Relaxed structures from a DFT study of a free-standing 1.17 nm thick (110) film of Nb (Im-3m); 5 atomic layers, with 6.4 N atoms/nm² adsorbed in an ordered layer on the top face

They can include metastable forms, forms that only their symmetry keeps from distorting, and reference structures, such as a clean host or a free molecule. Many lattices were held, and may come from another functional.

A film (1 N and 10 Nb atoms), relaxed in PBEsol:
11
Lattice="1.9167 2.7106 0 -3.8334 2.7106 0 0 0 24.4" pbc="T T F"
Nb -3.701 2.662 7.779
Nb -0.831 2.668 7.769
Nb -1.785 1.311 9.965
Nb -2.743 4.022 9.951
Nb -3.697 2.664 12.275
Nb -0.828 2.668 12.256
Nb -1.781 1.315 14.405
Nb -2.729 4.016 14.646
Nb -0.796 2.654 16.722
Nb -3.679 2.66 16.993
N -1.574 1.171 17.743

A film (1 N and 10 Nb atoms), relaxed in r2SCAN:
11
Lattice="1.9167 2.7107 0 -3.8334 2.7106 0 0 0 24.4" pbc="T T F"
Nb -1.051 2.755 7.636
Nb 1.826 2.753 7.632
Nb 0.867 1.399 9.881
Nb -0.092 4.11 9.854
Nb -1.052 2.756 12.242
Nb 1.824 2.755 12.221
Nb 0.863 1.401 14.413
Nb -0.096 4.113 14.676
Nb 1.819 2.758 16.793
Nb -1.056 2.758 17.079
N 0.852 1.41 17.825

A film (1 N and 10 Nb atoms, net moment 0.7 μB), relaxed in r2SCAN:
11
Lattice="1.9167 2.7107 0 -3.8334 2.7106 0 0 0 24.4" pbc="T T F"
Nb -1.05 2.755 7.636
Nb 1.825 2.754 7.631
Nb 0.866 1.399 9.882
Nb -0.092 4.11 9.855
Nb -1.052 2.756 12.238
Nb 1.824 2.755 12.224
Nb 0.864 1.401 14.411
Nb -0.096 4.112 14.686
Nb 1.82 2.758 16.771
Nb -1.055 2.758 17.104
N 0.853 1.408 17.812
